Simulation summary

Ba₃Ni₂O₅ [No. 64] / r2SCAN+U / calculated minimum vertical gap between the valence and conduction bands: 1.21 eV
BiNiO2F [Cm] / HSE06+D3 / calculated minimum vertical gap between the valence and conduction bands: 3.68 eV / mass per unit volume: 8.30 g/cc / energy above the convex hull of competing phases: 89 meV/atom